Formula	Space group	Method	Hill-averaged shear modulus G_H [GPa]	Hill Young's modulus E_H [GPa]	Elastic tensor component C11 [GPa]	Elastic tensor component C12 [GPa]	Elastic tensor component C44 [GPa]	VRH Poisson's ratio
half-Heusler SnAuY	F-43m, No. 216	PBE	39.39	101.7	126.6	58.23	43.30	0.291